surface reaction CH$_{3}$CH_ads → CH$_{2}$CH_ads + H_ads on RuAl(110), Al/Ru termination; harmonic transition-state theory on optB88-vdW//rev-vdW-DF2 (remark: the same calculation in rev-vdW-DF2 missed its lab check on barriers); base-10 logarithm of the forward reaction rate constant in s⁻¹ at 200 °C: 12.1; base-10 logarithm of the forward reaction rate constant in s⁻¹ at 300 °C: 12.3; base-10 logarithm of the forward reaction rate constant in s⁻¹ at 400 °C: 12.5; log10 of the backward rate constant in site⁻¹ s⁻¹ at 300 °C and unit coverages: 8.5
adsorbate-free rutile-type TiO$_{2}$(110), ordered monolayer of the carboxylic acid C7H6O2 (R-COOH → RCOO* + H*, R = phenyl, H* on a surface anion), coverage 5.23 molecules nm⁻², 2 per surface cell; r²SCAN+rVV10 on rev-vdW-DF2 geometries (remark: not checked against measurements; sensitive to the slab's thickness; not every molecule is bonded to the surface; protons moved, so the layer isn't quite the equation's product); energy change per molecule on reaction of the gas with the uncoated surface (negative if energy is released): -1.81 eV
amorphous multicomponent oxide with In, Ga and Zn cations in a mole ratio of 1:3:6, Ga atom (bonded to 4 O; 3.77 Å from the defect) at an O vacancy with one H 2.9 Å away (charge -1; as H on metal; the missing O was bonded to 1 Ga and 2 Zn; the metals nearest to the vacant site are Ga at 1.5 Å, Zn at 1.7 Å, Zn at 1.8 Å, Zn at 2.7 Å and Ga at 3.3 Å); LAK on r²SCAN geometries (remark: such values missed their lab check; a learned potential made the glass; metals trap two of the electrons, and in HSE06 such forms are almost never as stable as charge +1); gallium-71 quadrupolar coupling C_Q: -18.3 MHz
InF$_{3}$ (01-12) surface, reaction In(PEt3)* + PEt3(g) → In(PEt3)2* at a top In atom (originally bonded to 6 F), surface area of 1.17 nm² per cell; r²SCAN+rVV10 (remark: not checked against measurements; a state may be metastable; crowded by its periodic images); ΔE$_{rxn}$ for the ligand-uptake step: -0.23 eV
adsorbed Al(CH$_{3}$)$_{3}$ on NiAl(110) (mixed Al/Ni termination, CH$_{3}$ precoverage 7.5 nm⁻²), in-plane cell area 0.94 nm²; rev-vdW-DF2 (remark: this method missed its lab check on clean surfaces; the layer has a lower arrangement that the search missed; it binds differently on the clean surface); ΔΔE_ads vs. clean surface (positive = weaker binding): 0.32 eV
a-GeS$_{2}$, reaction S-S + H2 → S-H + H-S of one molecule with one S-S bond, at one 2.05 Å bond picked for a low transition state and as typical, with the attacked S bonded to 1 S and 1 Ge, and the leaving S to 1 S and 1 Ge at an angle of 100° to the bond; PBE0-D3(BJ) on r²SCAN+rVV10 geometries (remark: the same calculation in r2SCAN+rVV10 missed its lab check on reaction energies; a learned potential made the glass; includes a lasting rearrangement of the glass); net reaction energy E$_{rxn}$ (reference: molecule in vacuum and empty glass matrix, negative values favorable): -0.59 eV
Mg_3 cluster on the clean MgO(100) surface, lowest-energy geometry found, no chemical reaction with the support; rev-vdW-DF2 (remark: the same calculation in r2SCAN+rVV10 missed its lab check); average adatom–adatom binding energy per atom of the cluster, isolated-adatom reference (positive = attractive): 0.08 eV; adatom detachment energy (one atom, final state an isolated adatom): 0.24 eV; formation energy per metal atom (reference: bulk metal): 0.93 eV; E$_{b}$/n relative to isolated gas-phase atoms (positive = bound): 0.44 eV
thermal atomic layer deposition of Mo$_{5}$Si$_{3}$ from MoF$_{6}$ followed by Si$_{3}$H$_{8}$ on the Si-terminated Mo$_{5}$Si$_{3}$(110) surface, doses: 10 Pa for 2 s then 100 Pa for 10 s, with 5 s purges; a mean-field microkinetic model on r²SCAN+rVV10//rev-vdW-DF2 (worse than guessing on published processes) (remark: this model missed its lab check; some by-products' volatility is assumed; saturation is unsure, as dense layers rebuild the surface; self-limited growth, off the film's composition; the amount may depend on the film's assumed reach); net Mo deposition per ALD cycle at 300 °C: 0.15 atoms/nm²; net Si deposition per ALD cycle at 300 °C: 0.31 atoms/nm²; net Mo deposition per ALD cycle at 400 °C: 1.2 atoms/nm²; net Si deposition per ALD cycle at 400 °C: 2.5 atoms/nm²